Simulation summary

vdW-DF3-opt2 predicts that Ca4Ag2CN in Amm2 (remark: doubtful: it includes the strain energy of another functional's geometry) has an excess enthalpy over a mechanical mixture of Cmcm Ca2AgN and Cmcm Ca2AgC of 2.888 meV/atom.